DFT-r2SCAN predicts that a N_{i} center in dizinc stannate (space group P4122) (remark: the spin is unsure; a lower state may be missing) has a local magnetic moment on the N atom in charge state +1, within its PAW sphere of 0.63 μ_B and a local magnetic moment on the N atom in charge state 0, within its PAW sphere of 0.47 μ_B.